Crystal & Symmetry & Method & Result \\
\hline
Zr-Ni compound Zr2Ni17 & #166 & r2SCAN & N(E_F) divided by the mean N(E) on the emptier side 1.389; average density of states on the emptier side 0.73 per eV per atom \\
Ho2Th & R-3m & r2SCAN & N(E_F) divided by the mean N(E) on the emptier side 0.894 \\
La-Pt-Bi compound La3Pt3Bi4 & #220 & r2SCAN+rVV10 & N(E_F) divided by the mean N(E) on the emptier side 3.63; average density of states on the emptier side 0.21 per eV per atom \\